First-principles data

Crystal & Space group & Functional & Formation energy [eV/atom] \\
\hline
TiCoSn & F-43m & vdW-DF-cx & -0.3 \\
Tl$_{3}$PS$_{4}$ (thallium tetrathiophosphate) & Pnma, #62 & r2SCAN, corrected for spin-orbit coupling & -0.5 \\
xenotime yttrium phosphate & I4$_{1}$/amd, #141 & PBE+D3 & -3.1 \\
half-Heusler TiNiSb & - & r2SCAN, corrected for spin-orbit coupling & -0.6 \\